First-principles data

Ru4Rh3Co (Pm) was studied in DFT-r2SCAN, where its electronic density of states near the Fermi level (within about 0.2 eV) equals 0.969 states/eV per atom, its electron spin polarization in an energy window around E$_F$ equals 6.34 % and its highest spin moment of any atom equals 1.983 μB.